First-principles data

* Li₅PS₄Cl₂ (Amm2), +1.5% strain along [010], no Poisson relaxation: rev-vdW-DF2 calculated band gap Eg 2.57 eV
* YNbPdZn (Pm), on the lattice of YNbNiZn: PBE calculated band gap Eg 0.00 eV
* yttrium hafnate pyrochlore: HSE06 calculated band gap Eg 4.94 eV
* FeI₂ (ferrous iodide), 2D sheet, isotropic in-plane strain of +2%: r²SCAN (remark: not the ground state) calculated band gap Eg 0.00 eV